According to r2SCAN+rVV10, anatase TiO2:Sc,Li (2 Sc replacing Ti, 2 interstitial Li, 8-formula-unit cell) (lowest arrangement found, stress-free, space group P-1) (remark: not checked against measurements; functionals give different space groups) has an average bond length dav of Sc of 2.078 Å, a shortest nearest-neighbour bond length at Sc sites of 2.028 Å, an effective co-ordination number of scandium of 5.9, a maximum Sc displacement from the ideal position of 0.02 Å, an average bond length dav of Ti of 1.946 Å and a shortest nearest-neighbour bond length at Ti sites of 1.850 Å.